First-principles data

HfO2 (Pca21), F on O's site next to F on O's site, charge +1, spin 1/2, on the O site with 3 Hf at a mean 2.10 Å and the O site with 3 Hf at a mean 2.10 Å, about C1 symmetry, nucleus: Hf with 7 O at 2.07 to 2.25 Å, 3.18 Å from the atom with the most spin by r²SCAN on HSE06 geometries (remark: hardly checked against measurements for such a metal; this charge is never the stable one; the electron may be partly the host's own; the orbital term is left out, and may be large; the isotropic part lacks core polarization) => isotropic hyperfine coupling constant of ¹⁷⁷Hf -13.1 MHz, dipolar ¹⁷⁷Hf hyperfine coupling constant T (A∥ = a_iso + 2T) 7.12 MHz